First-principles data

LaIrAl11 in C2/m; r2SCAN meta-GGA; calculated band gap: 0.0 eV
rhombohedral AgVBr6 in R-3; HSE06 hybrid DFT; calculated least direct gap: 0.90 eV; calculated band gap with spin-orbit coupling: 0.81 eV
hexagonal Nb5Ge3C in P63/mcm; r2SCAN meta-GGA; shear modulus: 112 GPa; Young's modulus: 283 GPa; Poisson ratio: 0.26; density: 8.36 g/cm³; hydrostatic bulk modulus: 193 GPa; universal anisotropy index: 0.05
Y3Co2Pd in P4/mmm; r2SCAN meta-GGA; mean Bader basin volume (Y): 15.7 Å³; mean Bader basin volume (Co): 23.6 Å³; mean Bader basin volume (Pd): 26.4 Å³
C12H12N4O7 in P21; r²SCAN+rVV10; electron effective mass: 22.00 m_e
monoclinic Sc4AgIn in C2/m; r2SCAN meta-GGA; formation energy: -0.3 eV/atom
body-centered orthorhombic BeH2; r2SCAN meta-GGA; bulk over shear modulus: 1.03; longitudinal sound speed: 8.91 km/s; transverse sound speed: 5.80 km/s; mean sound speed: 6.36 km/s; Debye temperature: 956 K; minimum lattice thermal conductivity: 2.9 W/(m K)
As in Cmce; r²SCAN+rVV10; states at the Fermi level: 0.005 per eV per atom